According to HSE06, missing O atom near the interface of a HfO2 film on Si(001) (in amorphous HfO2, 0.3 Å from interface 1 (HfO2 on the top Si(001) surface), site bonded to 1 Hf and 2 Si) (remark: one site in one model; one charge is only metastable; the defect moves or rebonds away from this site; a nearby site is lower; this method missed its lab check; includes rebonding) has a defect level for the vertical transition from charge +1 to 0, measured from the silicon valence band edge of 1.04 eV and a configuration-coordinate difference ΔQ between the +1 and 0 charge states of 19.5 amu^½ Å.
At the HSE06 level, a Si dangling bond (backed by three Si, a centre of the Pb family) near the interface of SiO2/Si(001) interface (model 2) (depth in Si = 1.1 Å, relative to interface 1) (remark: one site in one model; one charge is only metastable; this method failed its lab check) shows a defect level for the vertical transition from charge +1 to 0, measured from the silicon valence band edge of 0.11 eV, a relaxation energy after the vertical transition from charge +1 to 0 of 0.19 eV, a defect level for the vertical transition from charge 0 to +1, measured from the silicon valence band edge of -0.23 eV, a relaxation energy after the vertical transition from charge 0 to +1 of 0.15 eV and a configuration-coordinate difference ΔQ between the +1 and 0 charge states of 1.9 amu^½ Å.
According to HSE06, an undercoordinated Si atom with three Si neighbours near the interface of an Al-doped HfO2/SiO2 stack on Si(001) (0.7 Å below the upper SiO2/Si(001) interface (interface 1), in the Si) (remark: one site in one model; this method failed its lab check) has a defect level for the vertical transition from charge 0 to -1, measured from the silicon valence band edge of 1.14 eV, a relaxation energy after the vertical transition from charge 0 to -1 of 0.28 eV, a defect level for the vertical transition from charge -1 to 0, measured from the silicon valence band edge of 0.45 eV, a relaxation energy after the vertical transition from charge -1 to 0 of 0.41 eV and a configuration-coordinate difference ΔQ between the 0 and -1 charge states of 2.7 amu^½ Å.
At the HSE06 level, an O vacancy near the interfaces of Hf0.5Zr0.5O2 over SiO2 on Si(001) (0.1 Å into the amorphous SiO2 from interface 3, the second interface of SiO2 with Hf0.5Zr0.5O2, at a site bonded to 2 Hf + 1 Zr) (remark: one site in one model; this method missed its lab check) shows a defect level for the vertical transition from charge +1 to 0, measured from the silicon valence band edge of 1.26 eV, a relaxation energy after the vertical transition from charge +1 to 0 of 0.90 eV and a configuration-coordinate difference ΔQ between the +1 and 0 charge states of 4.2 amu^½ Å.
At the HSE06 level, missing N atom near the interface of a Si3N4 film on Si(001) (3-coordinated site (all Si) in amorphous Si3N4, 2.1 Å away from interface 1) (remark: one site in one model; this method missed its lab check) shows a defect level for the vertical transition from charge +1 to 0, measured from the silicon valence band edge of 1.29 eV, a relaxation energy after the vertical transition from charge +1 to 0 of 0.70 eV, a defect level for the vertical transition from charge 0 to +1, measured from the silicon valence band edge of -0.04 eV, a relaxation energy after the vertical transition from charge 0 to +1 of 0.63 eV and a configuration-coordinate difference ΔQ between the +1 and 0 charge states of 1.9 amu^½ Å.
According to HSE06, missing O atom near the interface of a Si4O5N2 film on Si(001) (2-coordinated site (all Si) in amorphous Si4O5N2, 0.6 Å away from interface 1) (remark: one site in one model; one charge is only metastable; this method missed its lab check) has a defect level for the vertical transition from charge +1 to 0, measured from the silicon valence band edge of 0.53 eV, a relaxation energy after the vertical transition from charge +1 to 0 of 1.15 eV and a configuration-coordinate difference ΔQ between the +1 and 0 charge states of 7.2 amu^½ Å.